DFT results

With DFT-PBEsol, we obtain for a film, in (100) orientation, of SrMnSi (around 10 Å in thickness, indices relative to the ordered structure's axes, outermost Sr exchanged for Ca) a magnetization M of 0.77 μB/atom.
With DFT (LDA), we obtain for the (0001) surface of Mn2Ga2Sn (P-3m1) (9.9 Å film) a magnetization M of 0.95 μB/atom.
Calculations on FePdNi$_4$(110) (C2/m) (9.6-Å-thick slab) with DFT-HSE06 (remark: doubtful: the cells may be in different spin or electronic states, so their differences needn't come from the stated change) yield a magnetization M of 1.17 μB/atom.
With DFT-HSE06, we obtain for EuRhSi$_3$ (I4mm) a magnetization M of 1.37 μB/atom.
Calculations on Cs₂IrCl₄I₂ (I4/mmm) with DFT (LDA) yield a magnetization M of 0.07 μB/atom.
Calculations on V$_2$MoGe$_6$(001) (C222) (19.7-Å-thick slab) with DFT-HSE06 yield a magnetization M of 0.41 μB/atom.
With DFT-HSE06, we obtain for Fe$_5$Ag$_3$PtNi (Pmm2) a magnetization M of 1.69 μB/atom.
Calculations on V$_4$Mn$_7$NiGa$_4$ (P-43m) with DFT-r2SCAN (remark: doubtful) yield a magnetization M of 0.88 μB/atom.
Calculations on La$_3$FeC$_3$ (Cmcm) with DFT-r2SCAN yield a magnetization M of 0.23 μB/atom.
With DFT-PBEsol, we obtain for Fe$_5$Zn(010) (Cmmm) (11.8-Å-thick slab) a magnetization M of 1.96 μB/atom.
With DFT-HSE06, we obtain for CrAsTe(100) (Pca2$_1$) (12.6-Å-thick slab) a magnetization M of 1.00 μB/atom.
With WC, we obtain for VNbO$_4$(001) (I4$_1$/a) (5.1-Å-thick slab) a magnetization M of 0.33 μB/atom.
With DFT-r2SCAN, we obtain for double perovskite Sr$_2$CuOsO$_6$(100) (8.0-Å-thick slab) a magnetization M of 0.17 μB/atom.
Calculations on a film, in (10-10) orientation, of Ca$_3$MnGa$_3$Ge$_2$ (around 12 Å in thickness, indices relative to the ordered structure's axes, outermost Ca exchanged for Sr) with DFT-HSE06 yield a magnetization M of 0.45 μB/atom.
Calculations on Co$_3$Ni(100) (Pmmn) (6.0-Å-thick slab) with DFT-r2SCAN yield a magnetization M of 1.54 μB/atom.
Calculations on Fe$_2$Pt$_2$Ni$_3$(001) (I4/mmm) (12.4-Å-thick slab) with BEEF-vdW yield a magnetization M of 1.19 μB/atom.
With optB86b-vdW, we obtain for a sheet of MnSnSe4 (C2/m) (1 layer) a magnetization M of 0.48 μB/atom.
With BEEF-vdW, we obtain for IrRh$_2$Co$_4$ (Imm2) a magnetization M of 1.00 μB/atom.
With DFT-PBEsol, we obtain for ordered FeGa$_{0.2}$Al$_{0.8}$(110) (P4/mmm) (8.1-Å-thick slab) a magnetization M of 0.68 μB/atom.
Calculations on the (001) surface of Mn6Co5Pt (Immm) (6.1 Å film) with DFT-HSE06 yield a magnetization M of 2.81 μB/atom.
Calculations on a film, in (110) orientation, of MgIr$_8$ (~12 Å slab cut parallel to {100} of the cubic parent structure, with Co occupying the outermost Ir sites) with DFT-PBEsol yield a magnetization M of 0.65 μB/atom.
With DFT-PBEsol, we obtain for MoPt$_6$Ni$_5$(001) (Immm) (17.1-Å-thick slab) a magnetization M of 0.21 μB/atom.
With DFT-PBEsol, we obtain for VWGeSi$_3$(010) (Amm2) (6.8-Å-thick slab) a magnetization M of 0.15 μB/atom.
With DFT-PBEsol, we obtain for Zr$_2$VTe$_4$ (C2/m) a magnetization M of 0.31 μB/atom.
Calculations on W$_2$Fe$_3$Si(10-10) (P6$_3$/mmc) (8.1-Å-thick slab) with DFT-HSE06 yield a magnetization M of 1.34 μB/atom.
With DFT-PBEsol, we obtain for Mn$_2$V$_2$Cr$_3$Ru (Pmmm) (remark: doubtful) a magnetization M of 0.22 μB/atom.
Calculations on UCoP$_2$(100) (P4/nmm) (7.3-Å-thick slab) with DFT (LDA) yield a magnetization M of 0.29 μB/atom.
With optB88-vdW, we obtain for RhCoNiAl$_3$(11-20) (P3m1) (4.1-Å-thick slab) a magnetization M of 0.00 μB/atom.
With WC, we obtain for SrVCoP$_2$(100) (I-4m2) (3.8-Å-thick slab) a magnetization M of 0.48 μB/atom.
Calculations on a film, in (10-10) orientation, of CoPt$_2$O$_6$ (around 13 Å in thickness, indices relative to the ordered structure's axes, outermost O exchanged for S) with DFT-PBEsol (remark: doubtful) yield a magnetization M of 0.39 μB/atom.
With HSE12s, we obtain for FeIr$_2$(100) (C2/m) (9.3-Å-thick slab) (remark: not the ground state) a magnetization M of 1.56 μB/atom.
With DFT-HSE06, we obtain for Fe$_4$PdNi$_5$(110) (Pmmm) (8.2-Å-thick slab) a magnetization M of 1.70 μB/atom.